Simulation summary

Compound  Case  Theory  Remark  Result
model native oxide of Mo: a-MoO3, 4.1 OH nm⁻²  reaction O-H* + Hf(NEtMe)4 → O-Hf(NEtMe)3* + HNEtMe (Hf(NEtMe)4 = tetrakis(ethylmethylamido)hafnium), surface cell area 1.46 nm², p = 10 Pa  transition-state theory on rev-vdW-DF2//r2SCAN+rVV10  this method missed its lab check on sticking probabilities; an electron probably moves on adsorption; an upper limit; no saddle was found; one patch of a glass that a learned potential made  log10 of the net rate per site in s⁻¹ at 150 °C, ignoring competing reactions 4.1; log10 of the net rate per site in s⁻¹ at 250 °C, ignoring competing reactions 4.1; log10 of the net rate per site in s⁻¹ at 350 °C, ignoring competing reactions 4.0; log10 of the net rate per site in s⁻¹ at 450 °C, ignoring competing reactions 4.0
bare Mo(110)  reaction MoOF4 → MoF4* + O*, 1.12 nm² cell, gas at 10 Pa  transition-state theory on rev-vdW-DF2//r2SCAN+rVV10  this method missed its lab check on sticking probabilities; a higher saddle may lie on the way; a lower path may exist; a structure isn't fully relaxed; with estimated vibrations  log10 of the net rate per site in s⁻¹ at 150 °C, ignoring competing reactions 4.3; log10 of the net rate per site in s⁻¹ at 250 °C, ignoring competing reactions 4.2; log10 of the net rate per site in s⁻¹ at 350 °C, ignoring competing reactions 4.2; log10 of the net rate per site in s⁻¹ at 450 °C, ignoring competing reactions 4.2
non-crystalline Al2O3 with 7.2 surface OH groups per square nanometer  reaction O-H* + MoO2Br2 → O-MoO2Br* + HBr, surface cell area 1.11 nm², p = 10 Pa  transition-state theory on ωB97M-V//r2SCAN+rVV10  r2SCAN+rVV10 missed its lab check on sticking probabilities; includes a surface proton's move; one patch of a glass that a learned potential made; other bonds change too; the slab has a lower form  log10 of the net rate per site in s⁻¹ at 150 °C, ignoring competing reactions 4.0; log10 of the net rate per site in s⁻¹ at 250 °C, ignoring competing reactions 4.1; log10 of the net rate per site in s⁻¹ at 350 °C, ignoring competing reactions 4.1; log10 of the net rate per site in s⁻¹ at 450 °C, ignoring competing reactions 4.0
Ru (0001), bare  reaction Ta(NMe2)5 → Ta(NMe2)4* + NMe2* (Ta(NMe2)5 = pentakis(dimethylamido)tantalum) at a full inhibitor layer of (dimethylamino)trimethylsilane (bound by SiMe3(NMe2) → SiC5H14N* + ½ H2; 1.9 per nm²), less one molecule per cell,, surface cell area 1.57 nm², p = 10 Pa  transition-state theory on optB88-vdW//r2SCAN+rVV10  not checked against measurements; an unconfirmed saddle; the product can fall back, so it assumes a further step that takes 1 s; with estimated vibrations  log10 of the net rate per site in s⁻¹ at 150 °C, ignoring competing reactions -10.3; log10 of the net rate per site in s⁻¹ at 250 °C, ignoring competing reactions -10.6; log10 of the net rate per site in s⁻¹ at 350 °C, ignoring competing reactions -11.9
non-crystalline SiO2 with 4.1 surface OH groups per square nanometer  reaction O-H* + MoCp2H2 → O-MoH(C5H5)2* + H2 (MoCp2H2 = bis(cyclopentadienyl)dihydridomolybdenum) at a full inhibitor layer of (dimethylamino)trimethylsilane (bound by SiMe3(NMe2) + H* → SiC3H9* + C2H7N; 2.8 per nm²), surface cell area 1.45 nm², p = 10 Pa  transition-state theory on ωB97M-V//r2SCAN+rVV10  not checked against measurements; from a constrained structure, not a true saddle; one patch of a glass that a learned potential made; the slab has a lower form; with estimated vibrations  log10 of the net rate per site in s⁻¹ at 150 °C, ignoring competing reactions -36.5; log10 of the net rate per site in s⁻¹ at 250 °C, ignoring competing reactions -29.6; log10 of the net rate per site in s⁻¹ at 350 °C, ignoring competing reactions -24.9
Si(100)-(2×1), with one H on each dimer atom  reaction Si-H* + MoCp2H2 → Si-MoH(C5H5)2* + H2 (MoCp2H2 = bis(cyclopentadienyl)dihydridomolybdenum), 1.18 nm² cell, gas at 10 Pa  transition-state theory on optB88-vdW//r2SCAN+rVV10  r2SCAN+rVV10 missed its lab check on sticking probabilities; with estimated vibrations  log10 of the net rate per site in s⁻¹ at 150 °C, ignoring competing reactions -14.1; log10 of the net rate per site in s⁻¹ at 250 °C, ignoring competing reactions -11.5; log10 of the net rate per site in s⁻¹ at 350 °C, ignoring competing reactions -9.8; log10 of the net rate per site in s⁻¹ at 450 °C, ignoring competing reactions -8.5
amorphous Si3N4 surface with 4.3 NH2 nm⁻² and 4.3 NH nm⁻²  reaction [C5H9O2]* + MoCl5 → Cl* + [C5H9O2]MoCl4 at a full inhibitor layer of pivalic acid (bound by tBuCOOH + NH2* → C5H9O2* + NH3; 3.4 per nm²), surface cell area 1.16 nm², p = 10 Pa  transition-state theory on r2SCAN+rVV10  not checked against measurements; from a constrained structure, not a true saddle; its edge-sharing tetrahedra may be unusually reactive; one patch of a glass that a learned potential made; the final products' energy is unknown; the slab has a lower form; with estimated vibrations  log10 of the net rate per site in s⁻¹ at 250 °C, ignoring competing reactions -51.4; log10 of the net rate per site in s⁻¹ at 400 °C, ignoring competing reactions -40.4; log10 of the net rate per site in s⁻¹ at 550 °C, ignoring competing reactions -33.4
bare TiN(100)  reaction Ru(C6H6)(chd) → Ru(chd)* + C6H6* (Ru(C6H6)(chd) = (benzene)(1,3-cyclohexadiene)ruthenium) at a full inhibitor layer of acetic acid (bound by AcOH → C2H3O2* + ½ H2; 5.6 per nm²), less one molecule per cell,, 1.78 nm² cell, gas at 10 Pa  transition-state theory on rev-vdW-DF2//r2SCAN+rVV10  not checked against measurements; a by-product's leaving isn't counted; from a constrained structure, not a true saddle; its electronic state is in doubt; the product can fall back, so it assumes a further step that takes 1 s; with estimated vibrations  log10 of the net rate per site in s⁻¹ at 150 °C, ignoring competing reactions -5.7; log10 of the net rate per site in s⁻¹ at 250 °C, ignoring competing reactions -7.1; log10 of the net rate per site in s⁻¹ at 350 °C, ignoring competing reactions -8.0
bare Cu(111)  reaction HfCp(NMe2)3 → Hf(C5H5)(NMe2)2* + NMe2* (HfCp(NMe2)3 = (cyclopentadienyl)tris(dimethylamido)hafnium) at a full inhibitor layer of pyrrole (bound by pyrrole → C4H4N* + ½ H2; 4.0 per nm²), less one molecule per cell,, 1.48 nm² cell, gas at 10 Pa  transition-state theory on rev-vdW-DF2//r2SCAN+rVV10  not checked against measurements; a surface atom is drawn up, over an unknown barrier; from a constrained structure, not a true saddle; the inhibitors move aside, over an unknown barrier; the product can fall back, so it assumes a further step that takes 1 s; with estimated vibrations  log10 of the net rate per site in s⁻¹ at 150 °C, ignoring competing reactions -15.8; log10 of the net rate per site in s⁻¹ at 250 °C, ignoring competing reactions -16.1; log10 of the net rate per site in s⁻¹ at 350 °C, ignoring competing reactions -16.2
W (110), bare  reaction Si2Cl6 → Si(SiCl3)Cl2* + Cl* at a full inhibitor layer of aniline (bound by aniline → C6H6N* + ½ H2; 2.0 per nm²), surface cell area 1.48 nm², p = 10 Pa  transition-state theory on optB88-vdW//r2SCAN+rVV10  not checked against measurements; from a constrained structure, not a true saddle; other bonds change too; the product can fall back, so it assumes a further step that takes 1 s; with estimated vibrations  log10 of the net rate per site in s⁻¹ at 250 °C, ignoring competing reactions -1.0; log10 of the net rate per site in s⁻¹ at 400 °C, ignoring competing reactions -0.9; log10 of the net rate per site in s⁻¹ at 550 °C, ignoring competing reactions -1.7
non-crystalline HfO2 with 6.7 surface OH groups per square nanometer  reaction O-H* + HfCp(OMe)3 → O-Hf(C5H5)(OMe)2* + MeOH (HfCp(OMe)3 = (cyclopentadienyl)trimethoxohafnium) at a full inhibitor layer of bis(dimethylamino)dimethylsilane (bound by SiMe2(NMe2)2 + H* → SiC4H12N* + C2H7N; 1.7 per nm²), less one molecule per cell,, surface cell area 1.19 nm², p = 10 Pa  transition-state theory on optB88-vdW//r2SCAN+rVV10  not checked against measurements; one patch of a glass that a learned potential made; with estimated vibrations  log10 of the net rate per site in s⁻¹ at 150 °C, ignoring competing reactions 4.1; log10 of the net rate per site in s⁻¹ at 250 °C, ignoring competing reactions 4.1; log10 of the net rate per site in s⁻¹ at 350 °C, ignoring competing reactions 4.0
non-crystalline TiO2 with 4.1 surface OH groups per square nanometer  reaction O-H* + HfCl4 → O-HfCl3* + HCl at a full inhibitor layer of 3-hexyne (bound by hexyne + H* → C6H11*; 2.7 per nm²), less one molecule per cell,, surface cell area 1.46 nm², p = 10 Pa  transition-state theory on r2SCAN+rVV10  not checked against measurements; an unconfirmed saddle; one patch of a glass that a learned potential made; the separated products may be too high; with estimated vibrations  log10 of the net rate per site in s⁻¹ at 150 °C, ignoring competing reactions -3.2; log10 of the net rate per site in s⁻¹ at 250 °C, ignoring competing reactions 0.3; log10 of the net rate per site in s⁻¹ at 350 °C, ignoring competing reactions 2.6